Calculated properties

When infinite-layer CuCaO2 is calculated with r2SCAN, the percent a-axis strain at 1% volumetric strain is 0.22 and the per cent change in c-axis length for a unit-cell volume change of 1 per cent is 0.56.
When conduction-band electrons in CsPbCO3F [P-6m2] is calculated with HSE06 with spin–orbit coupling, the max. power factor/τ (T = 300 K) is 6.2 ×10¹⁰ W/(m K² s), the max. power factor/τ (T = 600 K) is 20 ×10¹⁰ W/(m K² s) and the max. power factor/τ (T = 900 K) is 36 ×10¹⁰ W/(m K² s).